Calculated properties

Compound	Space group	Functional	Volume [Å³ per atom]
Ti3Ni2In	P4/mmm	SOGGA11	16.4